First-principles data

GFN1-xTB (tight binding) run on orthorhombic SiGe in Imm2, no. 44, neutral lithium interstitial, 32-atom simulation cell, -1.2% equibiaxial strain parallel to (110) finished: computed gap between filled and empty levels = 0.000 eV
DFT (PBE) run on (10-10) hexagonal ZrSiC2 surface in P63mc, no. 186, d_slab = 5.7 Å finished: electron affinity = 2.49 eV
DFT (r2SCAN) run on Ni3Sn2Bi2 in C2/m finished: density of states within about 0.2 eV of the Fermi level = 0.416 states/eV per atom
optB88-vdW run on rhombohedral In3Te4 in R-3m, no. 166, substitutional selenium impurity at the tellurium site (3-fold site), sublattice concentration 1/16 finished: density of states within about 0.4 eV of the Fermi level = 0.257 states/eV per atom
PBE+D3(BJ) run on Bi3TeSe2 in P-3m1, P substituting for Se (site 2 of 2), 8.33% P finished: lattice constant a = 4.242 Å, lattice constant c = 23.14 Å, mean distance from the doped site to its 3 nearest neighbours = 2.744 Å, change in volume per atom = -1.227 %
DFT (PBE) run on orthorhombic NbTiO4 in Cmmm, no. 65 finished: density of states within about 0.2 eV of the Fermi level = 0.573 states/eV per atom
DFT (PBE) run on (100) tetragonal WGeSi surface in I4mm, no. 107, d_slab = 6.5 Å (remark: doubtful: it includes the strain energy of another functional's geometry) finished: surface energy = 2.29 J/m2
B3LYP run on Sb6SeTe8 in P1, neutral Te vacancy (site 5 of 8), 30-atom cell finished: computed widest gap near the Fermi level = 0.793 eV, computed gap between filled and empty levels = 0.793 eV